DFT results

Formula	Symmetry	Case	Theory	Lattice constant a [Å]	b [Å]	Unit-cell edge length c [Å]	Crystal density [g cm⁻³]	Average nearest-neighbor distance [Å]	Minimum distance from Sb to its nearest neighbors [Å]
KSbSe<sub>2</sub>	P2/c, no. 13	(100) biaxial strain, ε = -1.5%	GGA-PBE	6.702	6.531	13.34	3.896	2.766	2.600